Computed values

Calculations on 3R-MoSSe ((0001)-plane biaxial strain: -1%) with SevenNet-0+D3(BJ) (machine-learned potential) yield an elastic strain energy of 2.633 meV/atom and an average in-plane stress (σ_xx + σ_yy)/2 (tensile > 0) of -2.328 GPa.